At the PBEsol level, Ag2NaLiI4 in I-42m shows a me* of 0.25 m_0. At the WC level, BaTiN2 in P4/nmm (remark: doubtful) shows a me* of 0.22 m_0. At the SCAN+rVV10 level, LaFrS2 in P63/mmc shows a me* of 0.57 m_0. At the r2SCAN+SOC level, Rb2PbBrI3 in Immm shows a me* of 0.20 m_0. According to MS-PBEl, HfMgSe3 in R-3 has a me* of 0.92 m_0. At the r²SCAN level, Al3AgAs2Te2 in P-4m2 shows a me* of 0.38 m_0. At the r2SCAN+D4 level, Zn2HgMgSe4 in I-42m shows a me* of 0.13 m_0. According to r²SCAN, Al4PAsSb2 in Pmm2 (remark: doubtful) has a me* of 0.35 m_0. At the WC level, YLiTe2 in P3m1 shows a me* of 0.62 m_0. According to BLYP, Al4In3Sb7 in R3m has a me* of 0.03 m_0. At the PBEsol level, MgInAlTe4 in I-4 shows a me* of 0.40 m_0. At the r²SCAN level, SrCa5O6 in C2/m (remark: doubtful) shows a me* of 0.56 m_0.